First-principles data

Compound & Symmetry & Theory & Remark & Mixing enthalpy with respect to R-3 La4Zr3O12 and R-3 La4Si3O12 [meV atom⁻¹] \\
\hline
La4Zr2SiO12 & #148 & r2SCAN & doubtful: the cell and its end members may not have kept one structure & 18.36 \\